DFT results

Ge$_3$S$_5$Se (space group P3m1, trigonal), lattice parameters set to Sn$_3$S$_5$Se values | PBE+D3(BJ) | bulk modulus 12 GPa
Co$_7$Ta$_6$ (space group R-3m, rhombohedral) | EAM (force field) (remark: without LO-TO splitting) | highest zone-center phonon frequency 367 cm⁻¹
ZrO$_2$ (zirconium oxide) (space group P4$_2$/nmc, tetragonal), pressurized to 2.5 GPa | PBE+SOC | mean electron effective mass 0.77 electron masses
ordered ZnS$_{0.75}$Te$_{0.25}$ (space group Cm, monoclinic), pressurized to 8 GPa | DFT (PBE) | computed band gap 1.1 eV